Compound, System, Method, Remark, Mean ICOHP of the intact back bonds to La before the modification (surface O bonded to 1 H of the added atoms) [eV], Mean ICOHP of the intact back bonds to La after the modification (surface O bonded to 1 H of the added atoms) [eV]
"initially bare hexagonal La2O3(0001), after adsorbing 3.3 HF per nm²", 1.20 nm² cell, r2SCAN+rVV10, "a rebuilt layer, which a real surface needn't reach; from a provisional projection", -4.56, -2.42